- Heusler MnCo2Si (Fm-3m): HISS density of states within about 0.4 eV of the Fermi energy 0.305 states/eV per atom, highest spin moment of any atom 3.612 μ_B; vs expt.: ordered moment 3.57 μB (Heusler, for Mn)
- HfTiInAl (P4mm), neutral Ti-on-Hf antisite, 32-atom cell: DFT (PBEsol) density of states within about 0.4 eV of the Fermi energy 0.773 states/eV per atom
- TaW2S6 (Cm, No. 8), N_S defect (site 1 of 6), 1 of 30 replaced: rVV10 (remark: doubtful: the average over energy may be far from the value at the Fermi level itself, and can even change the other way) density of states within about 0.4 eV of the Fermi energy 0.334 states/eV per atom
- Ca2Pt3PdAl4 (P-4m2, No. 115), Au_Pt defect (4-fold site), 1 of 12 replaced: DFT (r2SCAN) density of states within about 0.4 eV of the Fermi energy 0.462 states/eV per atom
- MgVPd14 (P4/mmm), Cu substituting for Pd (site 1 of 5), 1 in 28: DFT (r2SCAN) density of states within about 0.4 eV of the Fermi energy 1.095 states/eV per atom, spin polarization near the Fermi level 19.13 %, highest spin moment of any atom 1.741 μ_B
- MgZrCo2 (Fm-3m, No. 225): MS1 density of states within about 0.4 eV of the Fermi energy 0.394 states/eV per atom
- ordered Hf0.25Ti0.75Se2 (P-3m1, No. 164): optPBE-vdW density of states within about 0.4 eV of the Fermi energy 0.323 states/eV per atom, mixing energy relative to HfSe2 and TiSe2 in the P-3m1 structure 11.49 meV per atom
- BaHf4S8 (R-3m, No. 166), V_Hf^× defect (site 1 of 2), 26-atom simulation cell: hybrid DFT (HSE06) (remark: doubtful) density of states within about 0.4 eV of the Fermi energy 0.298 states/eV per atom
- YbRh2Si2 (I4/mmm), neutral Si-on-Rh antisite, 25-atom cell: DFT (r2SCAN) (remark: doubtful) density of states within about 0.4 eV of the Fermi energy 2.287 states/eV per atom
- ordered In0.5Ga1.5NSb (C2, No. 5): DFT (PBEsol) density of states within about 0.4 eV of the Fermi energy 0.178 states/eV per atom
- OsAlO4 (P2_1/c, No. 14): DFT (PBEsol) density of states within about 0.4 eV of the Fermi energy 0.530 states/eV per atom, spin polarization near the Fermi level -17.49 %, highest spin moment of any atom 0.461 μ_B
- Hf4Ti2OsRu (P4/mmm, No. 123): DFT-LDA density of states within about 0.4 eV of the Fermi energy 1.170 states/eV per atom
- Ta7Mo (Im-3m), neutral Ta vacancy (next to 2 Mo and 6 Ta), 32-atom cell: mBEEF density of states within about 0.4 eV of the Fermi energy 1.076 states/eV per atom
- MnGa3 (P4_2/mnm, No. 136): PBEsol+SOC density of states within about 0.4 eV of the Fermi energy 0.381 states/eV per atom, highest spin moment of any atom 0.956 μ_B, maximum absolute m_orb over all atomic sites 0.011 μ_B
- Pt5AgZn6 (Cmmm, No. 65), V_Pt^× defect (site 3 of 3), 36-atom simulation cell: BEEF-vdW density of states within about 0.4 eV of the Fermi energy 0.234 states/eV per atom
- A15 triniobium tin, As_Nb defect, 1 of 24 replaced: HSEsol density of states within about 0.4 eV of the Fermi energy 0.673 states/eV per atom